At the HSE06 level, Fe3Pa(BO3)4 (No. 1) shows a calculated Eg^dir of 1.47 eV and a calculated electronic band gap Eg with SOC included of 1.20 eV.